Simulation summary

According to DFT (PBEsol), Sr₆Zn₅Al (space group Cmmm) has a formation energy from the elements of -0.13 eV per atom.
According to r²SCAN+SOC, Ta3Nb3Mo2 (space group R-3m) has a formation energy from the elements of -0.05 eV per atom.
According to HSE06 hybrid DFT, Zr₅C₄N (space group Immm) (remark: doubtful: it includes the strain energy of another functional's geometry) has a formation energy from the elements of -1.23 eV per atom.
At the PET-MAD-S 1.6 (machine-learned potential) level, PdTl₂Cl₆ (space group Fm3̄m) shows a formation energy from the elements of -0.94 eV per atom.
According to PET-OMat-S (machine-learned potential), Nb4NiPt3Si8 (space group I-42m) has a formation energy from the elements of -0.52 eV per atom.
At the DFT (PBEsol) level, ordered W₀.₅Mo₀.₅Ge₂ (space group P4/mmm) shows a formation energy from the elements of -0.14 eV per atom.
At the PET-OMat-S+D3(BJ) (machine-learned potential) level, Sn2PtS6 (space group C2/m) shows a formation energy from the elements of -0.54 eV per atom.
At the PET-OMat-S (machine-learned potential) level, MnFeCoPd (space group P4mm) (remark: doubtful: it relaxed to a cell whose proportions differ from the given one's by over 8%) shows a formation energy from the elements of 0.03 eV per atom.
According to optPBE-vdW, RbCdSbBr₂Cl₄ (space group C2) has a formation energy from the elements of -1.35 eV per atom.
According to r2SCAN meta-GGA, LuScCF2 (space group C2/m) has a formation energy from the elements of -2.71 eV per atom.
At the DFT-LDA level, Zn6SnO8 (space group Fm-3m) (remark: doubtful: it includes the strain energy of another functional's geometry) shows a formation energy from the elements of -1.60 eV per atom.
According to HSE06 hybrid DFT, MgTl₂ZnF₆ (space group P4/mmm) has a formation energy from the elements of -2.56 eV per atom.
At the MS-B86bl level, TiPt2Al (space group P4/mmm) (remark: doubtful: it includes the strain energy of another functional's geometry) shows a formation energy from the elements of -1.05 eV per atom.
According to r²SCAN+SOC, ZrNb2C2 (space group Immm) has a formation energy from the elements of -0.79 eV per atom.
According to r2SCAN meta-GGA, W₂RuSe₄ (space group P1̄) has a formation energy from the elements of -0.55 eV per atom.
According to MACE-MPA-0 (machine-learned potential), ordered Ta₀.₆Nb₀.₄C (space group Immm) has a formation energy from the elements of -0.60 eV per atom.
At the PET-OMAD-S (machine-learned potential) level, SrAu3 (space group R-3m) shows a formation energy from the elements of -0.48 eV per atom.
At the r²SCAN+rVV10 level, Ni₆In₂Sn₃Sb (space group Pmm2) (remark: doubtful: it includes the strain energy of another functional's geometry) shows a formation energy from the elements of -0.22 eV per atom.
According to PET-OMat-S (machine-learned potential), Sc₃RhCo₂Ge₃ (space group Amm2) has a formation energy from the elements of -0.78 eV per atom.
According to BLYP, Zr₃ZnP (space group Cmcm) (remark: doubtful: it includes the strain energy of another functional's geometry) has a formation energy from the elements of -0.59 eV per atom.
According to DFT (PBEsol), Ba₄In₂TeSe₇ (space group P1) has a formation energy from the elements of -1.33 eV per atom.
At the DFT (PBEsol) level, CsBrClF (space group P63mc) shows a formation energy from the elements of -1.52 eV per atom.
At the DFT (PBEsol) level, Y8C3NSe4 (space group R-3m) shows a formation energy from the elements of -1.41 eV per atom.
At the r2SCAN meta-GGA level, V₁₂Ir₃Rh (space group Fm3̄) shows a formation energy from the elements of -0.52 eV per atom.
At the r2SCAN meta-GGA level, Mg4CoRh3Si2 (space group Amm2) shows a formation energy from the elements of -0.54 eV per atom.
According to MACE-MPA-0 (machine-learned potential), InPO₄ (space group I4̄) has a formation energy from the elements of -2.15 eV per atom.
At the HSE06+D3(BJ) level, Zr₂Sn₂SSe₇ (space group P3m1) (remark: doubtful: it includes the strain energy of another functional's geometry) shows a formation energy from the elements of -1.00 eV per atom.
According to PET-OMat-S (machine-learned potential), Mn₃Fe₅Co (space group Imm2) has a formation energy from the elements of 0.05 eV per atom.
At the HSE06 hybrid DFT level, Lu₄S₅O₃ (space group Cm) shows a formation energy from the elements of -2.23 eV per atom.
According to r2SCAN meta-GGA, Mg₃SiS (space group Imma) has a formation energy from the elements of -0.54 eV per atom.
At the DFT (PBEsol) level, BaSrSb2O7 (space group Amm2) shows a formation energy from the elements of -2.10 eV per atom.
At the vdW-DF2 level, Sb₃AsS₆ (space group Pmc2₁) shows a formation energy from the elements of -0.34 eV per atom.